According to GGA-PBEsol, LaSc$_2$In$_2$Ga (space group No. 139) has a DOS within ~0.4 eV of E$_F$ of 0.680 states/eV per atom, a polycrystalline shear modulus in the Voigt-Reuss-Hill approximation of 28.57 GPa, a VRH Young's modulus of 75.11 GPa, a highest zone-center phonon frequency of the computed cell of 233.0 cm^-1, a mixing enthalpy with respect to P4/mmm LaSc$_2$In$_3$ and P4/mmm LaSc$_2$Ga$_3$ of 23.17 meV per atom and a Poisson's ratio (Hill) of 0.315.
According to r²SCAN+rVV10, Bi$_3$AsTe$_6$ (space group No. 160) (remark: doubtful: it includes the strain energy of another functional's geometry) has a formation energy per atom of -0.18 eV atom⁻¹.